Formula; System; Theory; Remark; Result
adlayer of tmeda on Al-terminated NiAl(100); 1.0 nm² cell, tmeda: tetramethylethylenediamine; RPBE//rev-vdW-DF2; not checked against measurements; "mean adsorption energy per adsorbate (negative if bound) (1.0 per nm²) -0.17 eV; mean adsorption energy per adsorbate (negative if bound) (2.0 per nm²) 0.29 eV; mean adsorption energy per adsorbate (negative if bound) (3.0 per nm²) 0.36 eV"
Si₄O₅N₂ layer on Si(001); Si dangling bond (backed by three Si, a centre of the Pb family) with added O near the interface, z = 0.9 Å into Si, with z = 0 at interface 1; HISS; "one site in one model; the site was built around H, so may be tight; a lower structure may be missing; the passivant also bonds to other atoms; its rebonding leaves an atom further out short of a bond; not checked against measurements"; "binding energy (positive if bound) relative to a free O atom (charge +1 before and after) 6.83 eV; binding energy (positive if bound) relative to a free O atom (charge 0 before and after) 6.43 eV; binding energy (positive if bound) relative to a free O atom (charge -1 before and after) 6.48 eV; binding energy (positive if bound) relative to a free O atom (Fermi level at the VBM of Si) 6.76 eV; binding energy (positive if bound) relative to a free O atom (Fermi level at mid-gap of Si) 6.43 eV; binding energy (positive if bound) relative to a free O atom (Fermi level at the CBM of Si) 6.47 eV"